Calculated properties

triclinic CrIrO₄₈Sr₆Ti₅V₁₁ (space group P1, no. 1) was studied in HSE06, where its calculated band gap equals 1.71 eV.

Within r2SCAN+U, triclinic Ca₁₆Cu₃₁O₆₄Y (space group P-1, no. 2) is found to have a calculated band gap of 0.86 eV.

Mn3WO6 (space group R-3) was studied in HSE06, where its calculated band gap equals 2.75 eV.

Within HSE06, MgCoGaO4 (space group Imma) is found to have a calculated band gap of 4.00 eV.

rhombohedral Cd₄S₅Se₃ (space group R3, no. 146) was studied in r2SCAN, where its calculated band gap equals 1.31 eV.

Within HSE06, monoclinic F₆KNaRbTl (space group P2₁, no. 4) is found to have a calculated band gap of 5.61 eV.

orthorhombic InLiMg₂Te₄ (space group Pmn2₁, no. 31) was studied in HSE06, where its calculated band gap equals 2.63 eV.

Within G0W0@HSE06 with spin-orbit coupling, tetragonal Ag₃AuBi₃Cr₁₆NaO₅₆ (space group I4, no. 79) (start: HSE06) is found to have a calculated band gap of 2.58 eV.

Within r2SCAN, cubic Bi₃InO₆ (space group Ia-3, no. 206) is found to have a calculated band gap of 2.72 eV.

In experiments on CaO (Fm-3m), the band gap is 7.03 eV. Within HSE06, hexagonal calcium oxide (CaO) (space group P6₃/mmc, no. 194) is found to have a calculated band gap of 4.58 eV.

hexagonal CaCdF₆Sr (space group P-6, no. 174) was studied in HSE06, where its calculated band gap equals 7.34 eV.

hexagonal O₂₅P₆Sr₁₀ (space group P-6, no. 174) was studied in HSE06, where its calculated band gap equals 3.89 eV.

tetragonal O₅TiW (space group P4/n, no. 85) was studied in HSE06, where its calculated band gap equals 4.09 eV.

Within HSE06, BePdCl6 (space group P1) is found to have a calculated band gap of 2.21 eV.

monoclinic MoO₇Te₂ (space group P2₁/c, no. 14) was studied in HSE06, where its calculated band gap equals 4.03 eV.

Within DD-RSH-CAM with spin-orbit coupling, monoclinic Ca₂O₈TeW (space group P2/c, no. 13) is found to have a calculated band gap of 6.28 eV.

HgSb2O6 (space group P-31m) was studied in an optimally tuned hybrid with spin-orbit coupling, where its calculated band gap equals 2.63 eV.

Within r2SCAN+rVV10, cubic BeHg₃Te₄ (space group P-43m, no. 215) is found to have a calculated band gap of 0.52 eV.

orthorhombic thallium metaborate (TlBO₂) (space group Pnma, no. 62) was studied in r2SCAN+rVV10, where its calculated band gap equals 3.10 eV.

Within r2SCAN, tetragonal AsHfNSr (space group P4/nmm, no. 129) is found to have a calculated band gap of 0.17 eV.

monoclinic lithium hafnate (Li₂HfO₃) (space group C2/m, no. 12) was studied in HSE06, where its calculated band gap equals 6.25 eV.

Within HSE06+D3, orthorhombic Ag₂Rb₂STe (space group Pmma, no. 51) is found to have a calculated band gap of 1.66 eV.

Within r2SCANh, ZnH(OH) (space group P3m1) is found to have a calculated band gap of 3.41 eV.

Within DD-r2SCANH with spin-orbit coupling, trigonal F₁₈Ga₃K₄Li₃Tl₂ (space group P-3m1, no. 164) is found to have a calculated band gap of 8.31 eV.